When a vacancy of Al in theta-Al2O3 (C2/m) (charge -2, spin 1/2, on the Al site with 4 O at a mean 1.77 Å, about Cs symmetry, nucleus: Al with 6 O at 1.84 to 1.96 Å, part of the defect, 3.55 Å from the atom with the most spin) is calculated with DD-PBE0 on HSE06 geometries (remark: the isotropic part lacks core polarization), the ²⁷Al Fermi contact coupling A_iso is -0.30 MHz and the ²⁷Al anisotropic hyperfine constant b (A∥ = a + 2b) is 0.45 MHz.
We ran HSE06 on O on N's site in wurtzite AlN (P63mc) (charge 0, spin 1/2, about Cs symmetry, nucleus: Al with 4 N at 1.87 to 1.91 Å, 3.11 Å from the atom with the most spin, mean of 2 alike) (remark: this charge is never the stable one; the isotropic part lacks core polarization) and found that its ²⁷Al Fermi contact coupling A_iso is 29.8 MHz and its ²⁷Al anisotropic hyperfine constant b (A∥ = a + 2b) is 1.32 MHz.